crystal & case & method & result \\
\hline
second transition state in the aqueous cleavage of the Si-Sb bond of SiH2(OH)-SbH2 (a cluster model of antimony-doped silicon) by HF & 3 further explicit waters, etchant at 1 mol/L, associative path; at this point: Si-Sb breaks & B3LYP-D4/C-PCM & Si-Sb distance (bond to the leaving group) 3.742 Å; magnitude of the imaginary frequency 38 cm-1 \\
second intermediate in the aqueous oxidation of the Si-Sb bond of SiH2(OH)-SbH2 (a cluster model of antimony-doped silicon) by peracetic acid & 3 further explicit waters, etchant at 1 mol/L, multistep oxidation; at this point: with the bond whole after the oxidant has split & B3LYP-D4/C-PCM & Si-Sb distance (bond to the leaving group) 2.689 Å \\